Calculated properties

When Ga(SO$_4$)F in P-1 is calculated with r2SCAN, the r2SCAN band gap without spin-orbit coupling is 5.28 eV.
When Ba$_2$GaTe$_4$ in P2$_1$/m is calculated with r²SCAN+rVV10, the volume per atom is 36 Å³/atom.
When C15H15N3O3S in P-1 is calculated with r²SCAN+rVV10 shifted to the HSE06 gap, the direct absorption onset at α = 1 μm⁻¹ is 4.19 eV, the calculated absorption onset energy minus bandgap is 0.04 eV, the direct absorption onset at α = 10 μm⁻¹ is 4.22 eV, the direct optical absorption coefficient α at λ = 589 nm is 0.00 per μm and the ideal solar cell efficiency for a 0.5 μm thick absorber with direct absorption only is 0.0 %.
We ran r²SCAN+U on RbCeTa$_2$O$_7$ in P4/mmm and found that its enthalpy of formation is -3.3 eV per atom.
We ran r²SCAN+rVV10 shifted to the HSE06 gap on Sn3GeSe4 in Pmn21 and found that its refractive index in the long-wavelength limit is 5.45, its high-frequency dielectric constant ε$_∞$ is 29.7, its index of refraction n for 589 nm light is 5.28, its optical birefringence (λ → ∞) is 0.592, its birefringence at 589 nm is 0.887 and its direct absorption onset at α = 1 μm⁻¹ is 0.50 eV.
We ran r²SCAN+rVV10 on (N$_2$H$_6$)(BF$_4$)$_2$ in P-1 and found that its stiffness matrix element C$_{11}$ is 56.5 GPa, its stiffness matrix element C$_{12}$ is 24.2 GPa, its stiffness matrix element C$_{13}$ is 20.1 GPa, its stiffness matrix element C$_{22}$ is 35.9 GPa, its stiffness matrix element C$_{23}$ is 28.0 GPa and its stiffness matrix element C$_{33}$ is 88.1 GPa.
We ran r2SCAN on KDyO2 in R-3m and found that its m*$_{DOS}$ (electrons) is 1.5 m0, its N$_c$ at 300 K is 4.6e+19 cm⁻³, its splitting between the lowest and second-lowest conduction bands is 2.53 eV, its hole mass is 2.0 m0, its DOS effective mass m*$_{DOS}$ (holes) is 4.1 m0 and its N$_V$ (300 K) is 2.1e+20 cm⁻³.
When V$_5$CrGa$_2$ in P-4m2 is calculated with r2SCAN, the modulus of rigidity is 82.9 GPa, the Young modulus is 205 GPa, the Poisson coefficient is 0.23, the mass density is 6.67 g cm⁻³, the K is 128 GPa and the elastic anisotropy index Aᵁ is 0.04.